Simulation summary

Task: estimate the DFT-LDA result for a neutral native As interstitial (Asᵢ) in Sc₃AsS₂ (space group Immm, No. 71) (30-atom cell, chemical potentials of the pure elements) (remark: doubtful: it includes the strain energy of another functional's geometry).
Answer: formation energy E_f 2.89 eV

Task: estimate the MACE-MPA-0 (machine-learned potential) result for a neutral P vacancy (site 1 of 3) in In7P3As4 (space group R3m) (42-atom cell, from the pure elements).
Answer: formation energy E_f 1.90 eV

Task: estimate the HSE06 hybrid DFT result for neutral interstitial C (Cᵢ) in Rh₂Mg₂Si (space group P4/mbm, No. 127) (40-atom cell, chemical potentials of the pure elements) (remark: doubtful: it includes the strain energy of another functional's geometry).
Answer: formation energy E_f 1.78 eV

Task: estimate the r2SCAN meta-GGA result for a neutral Al-on-Ga antisite (4-fold site) in Ca2ZnGa3Al4 (space group P-4m2) (30-atom cell, from the pure elements).
Answer: formation energy E_f 0.24 eV